Calculated properties

one Li atom on free-standing pristine monolayer h-BN, at 4% biaxial tension, where it lands by r2SCAN+rVV10 → atoms-in-molecules (AIM) charge on Li 0.19 e, local magnetic moment on the Li atom from Hirshfeld partitioning 0.74 μ_B, total magnetisation 1 μ_B, r_min(Li–N) 2.41 Å
a-TiO₂ slab with 4.1 surface OH per nm², reaction O-H* + Mo(PhEt)2 → O-Mo(PhEt)(PhEt·H)* (Mo(PhEt)2 = bis(ethylbenzene)molybdenum), simulation cell cross-section 1.46 nm² by rev-vdW-DF2//r2SCAN+rVV10 (remark: not checked against measurements; a structure isn't fully relaxed; one patch of a glass that a learned potential made) → E(adsorbed products) − E(separated reactants) -1.22 eV